DFT results

crystal & symmetry & functional & result \\
\hline
Ir₂MgY₃ & P4/mmm & DFT (r2SCAN) & width of hyperbolic range 0.00 eV; mean interband ε2 from 800 to 2500 nm 33 \\
CuRbO₂ & Cmcm & DFT (r2SCAN) & r2SCAN gap without the coupling 1.32 eV \\